Calculated properties

crystal & case & theory & energy of cleavage [J/m^2] \\
\hline
3R-WS$_{2}$ & two-dimensional crystal, 5-layer & PET-OMat-S+D3(BJ) (machine-learned potential) & 0.54 \\